| crystal | space group | method | real permittivity ε′ at 633 nm | ε_2 at 633 nm |
|---|---|---|---|---|
| Hf3Rh2Ir | P-3m1, No. 164 | r2SCAN meta-GGA | -5.0 | 7.6 |